DFT results

A (001) slab of orthorhombic AgC₂N₃ (silver dicyanamide) (space group Pnma) (N termination above CN and AgC, from the bulk band edges) was studied in r²SCAN+rVV10, where its electron affinity equals 2.76 eV.
The (001) surface of NdMgSn (space group I4/mmm) (ending in Nd over Sn) was studied in DFT (r2SCAN), where its work function equals 2.95 eV.